A Mo atom (bonded to 2 O and 2 Cl, and to O of the surface) of intact adsorbed MoO2Cl2 on pristine (0001) facet of hexagonal-phase La2O3 (coverage 0.83 per nm²) was studied in r2SCAN ΔSCF on r2SCAN+rVV10 geometries (remark: not checked against measurements; less sure for a transition metal in a compound), where its ΔEB(Mo 3d5/2), initial-state part (vs. Mo bound to 2 O and 2 Cl in gas-phase MoO2Cl2) equals -0.96 eV.